Computed values

We ran HSE12s on InAgCu2Sn8 in I4/mmm, tetragonal and found that its density of electronic states g(E) within roughly 0.4 eV on either side of the Fermi level is 0.367 states/eV per atom.
When MgInGa4O8 in F-43m, cubic is calculated with HSE12s, the density of electronic states g(E) within roughly 0.4 eV on either side of the Fermi level is 0.087 states/eV per atom.
When ZrPd2Zn3 in P4mm, tetragonal is calculated with r²SCAN+D3(BJ)+SOC, the density of electronic states g(E) within roughly 0.4 eV on either side of the Fermi level is 0.556 states/eV per atom.
When MoCuAl in P4/nmm, tetragonal is calculated with r²SCAN, the density of electronic states g(E) within roughly 0.4 eV on either side of the Fermi level is 0.381 states/eV per atom and the Γ-point frequency of the computational cell's topmost phonon branch is 308.6 cm^-1.